DFT results

At the HSE level, Cl on O's site next to a vacancy of O in alpha-Al2O3 (R-3c) (charge 0, spin 1/2, about C1 symmetry, nucleus: Al with 5 O at 1.86 to 2.05 Å, 2.43 Å from the atom with the most spin) (remark: the isotropic part lacks core polarization) shows a principal ²⁷Al hyperfine value (smallest in size) of 516 MHz, a principal ²⁷Al hyperfine value (middle in size) of 517 MHz and a principal ²⁷Al hyperfine value (largest in size) of 584 MHz.